When YLaO3 in P3m1 ([0001] axis strained uniaxially by +2%) is calculated with PBEsol, the mean transverse strain is -0.499 %.

When Cd2TeS in P4/mmm is calculated with MACE-MPA-0 (machine-learned potential), the volume is 25 Å³ per atom.

When VTa3C4 in Pm-3m is calculated with rev-vdW-DF2, the volume is 11 Å³ per atom.

Experiment gives ZnO (P63mc) a Young's modulus of 123.5 GPa (polycrystal, 298 K). Experiment gives ZnO (zincite, P63mc) a shear modulus of 46.8 GPa (single crystal, 298 K). When ZnO in P42/mnm is calculated with PBEsol, the shear modulus (Hill average) is 35.64 GPa, the Young's modulus (Hill average) is 98.24 GPa, the elastic constant C11 is 151.4 GPa, the elastic constant C12 is 109.3 GPa and the elastic constant C13 is 123.1 GPa.

When Zn2SrGe2 in I4/mmm (P = 1 GPa) is calculated with PBE, the volume is 21 Å³ per atom.

When Zn5CuO6 in P3m1 is calculated with PBEsol, the density is 5.766 g/cm³, the mean distance to the nearest neighbour is 1.958 Å, the lattice constant a is 3.218 Å, the lattice constant c is 15.62 Å and the mean distance from the Cu site to its 4 nearest neighbours is 1.957 Å.

When MgCl2 (R-3m) is measured, the density is 2.325 g/cm³ (298 K). When MgCl2 in Pnnm is calculated with PBEsol, the density is 2.478 g/cm³, the mean distance to the nearest neighbour is 2.476 Å, the lattice constant a is 5.750 Å, the lattice constant b is 6.023 Å, the lattice constant c is 3.684 Å and the mean distance from the Mg site to its 6 nearest neighbours is 2.497 Å.

We ran PBE+U on Fe3AgCs2F12 in C2/m and found that its lattice constant a is 13.17 Å, its lattice constant b is 7.613 Å, its lattice constant c is 7.658 Å and its β of the conventional cell is 125.0 °.

We ran r2SCAN+rVV10 on Pb2GeSiO8 in Pmmm (remark: doubtful: it includes the strain energy of another functional's geometry) and found that its energy of formation is -1.5 eV per atom.

When SrMn3Fe4O12 in Immm is calculated with PBE+U, the net moment is 0.2 μB per atom.

When GeSi5 in C2/m (uniaxial [010] strain of +2%, laterally clamped) is calculated with Tersoff (force field), the energy relative to the unstrained cell is 4.402 meV/atom and the uniaxial stress, positive in tension is 3.417 GPa.

We ran MACE-MPA-0 (machine-learned potential) on MgZn3O4 in P3m1 and found that its volume is 12 Å³ per atom.